Formula & Case & Theory & Relaxation volume (charge +2, Fermi level at the valence band top) [Å³] & Relaxation volume (charge +2, Fermi level at the conduction band bottom) [Å³] & Slope of the formation energy with tensile biaxial strain in the (001) plane (charge +2, Fermi level at the valence band top) [meV/%] & Slope of the formation energy with tensile strain under uniaxial stress along [110] (charge +2, Fermi level at the valence band top) [meV/%] \\
\hline
diamond cubic elemental silicon & substitutional Pt atom, lowest-energy configuration for each charge state & HSE06 hybrid DFT & -0.7 & -6.4 & 6 & 3 \\